Calculated properties

According to r²SCAN, Ni5ZnSb (space group P4/mmm) has an average net Bader charge per Ni atom of -0.11 e, an average net Bader charge per Zn atom of 0.31 e and an average net Bader charge per Sb atom of 0.23 e.
According to r²SCAN, MgCrZn4 (space group F-43m) has an average net Bader charge per Mg atom of 1.60 e, an average net Bader charge per Cr atom of 0.36 e and an average net Bader charge per Zn atom of -0.49 e.
At the r²SCAN level, Ir₂PdAl₃ (space group P4/mmm, No. 123) shows an average net Bader charge per Ir atom of -2.45 e, an average net Bader charge per Pd atom of -1.56 e and an average net Bader charge per Al atom of 2.15 e.
At the r²SCAN level, Th₂ScAl₃ (space group P6₃/mmc, No. 194) shows an average net Bader charge per Th atom of 0.78 e, an average net Bader charge per Sc atom of 1.23 e and an average net Bader charge per Al atom of -0.93 e.